First-principles data

Q: What does SevenNet-0 (machine-learned potential) give for monoclinic ordered Si0.5Ge0.125Sn0.375 (space group Cm, no. 8) ((001) in-plane biaxial strain of -4.5%) (remark: doubtful: it relaxed to a cell whose proportions differ from the given one's by over 8%)?
A: The energy relative to the unstrained cell is 23.58 meV/atom and the mean in-plane stress, positive in tension is -3.316 GPa.

Q: What does DFT (PBE) give for hexagonal LuH2Cl (space group P6/mmm, no. 191) (in the unit cell of YH2Cl)?
A: The lowest optical phonon at the zone centre (negative if imaginary) is 60.44 cm⁻¹.

Task: estimate the DFT (r2SCAN) result for half-Heusler PtHfGe.
Answer: mean electron mass 0.97 m_e

Q: What does DFT (PBEsol) give for rhombohedral ordered InGa0.5Al0.5O3 (space group R3, no. 146)?
A: The lattice constant a is 5.209 Å, the lattice constant c is 13.59 Å, the density is 6.588 g/cm³, the mean distance to the nearest neighbour is 1.958 Å, the shortest distance from Ga to its first shell of neighbours is 1.947 Å and the longest distance from Ga to its first shell of neighbours is 2.094 Å.

Q: What does PBE+D3(BJ) give for monoclinic ordered MoS0.25Se0.25Te1.5 (space group Pm, no. 6) (uniaxial [010] strain of +1%) (remark: doubtful)?
A: The mean electron mass is 0.60 m_e.

Q: What does AM05 give for TiYAl2O6 (space group Imm2) (remark: doubtful: the gap is so narrow that the bands may be crossed or inverted)?
A: The calculated band gap is 0.08 eV.

Q: What does DFT (PBE) give for Fe3AlGe (space group Pm-3m)?
A: The density of states within about 0.2 eV of the Fermi level is 1.086 states/eV per atom, the spin polarisation near the Fermi level is -65.29 % and the largest spin moment on one atom is 2.009 μB.

Q: What does DFT (PBE) give for rhombohedral ordered Ta0.8Nb0.2C (space group R-3m, no. 166) ((0001) in-plane biaxial strain of -1%)?
A: The density of states within about 0.2 eV of the Fermi level is 0.348 states/eV per atom, the energy relative to the unstrained cell is 4.369 meV/atom and the mean in-plane stress, positive in tension is -6.261 GPa.